DFT results

At the ωB97X-D3(BJ) level, gaseous TaF5(C2H4)⁻ (doublet, anion of: (ethylene)pentafluorotantalum) shows a highest Hirshfeld-partitioned spin population at a single F center of 0.05 and a Hirshfeld spin population on the ethylene ligand of 0.50. According to ωB97X-D3(BJ), gaseous TiF4(CO)⁻ (doublet, anion of: carbonyltetrafluorotitanium) has a highest Hirshfeld-partitioned spin population at a single F center of 0.03 and a Hirshfeld spin population on the carbonyl ligand of 0.01. According to ωB97X-D3(BJ), gaseous MoF4Cl (name: chlorotetrafluoromolybdenum) has a highest Hirshfeld-partitioned spin population at a single F center of 0.08 and a Hirshfeld atomic spin population of chlorine of 0.06. According to ωB97X-D3(BJ), gaseous IrF3(NH2) (name: amidotrifluoroiridium) has a highest Hirshfeld-partitioned spin population at a single F center of 0.20 and an amido ligand spin population (Hirshfeld) of 0.47.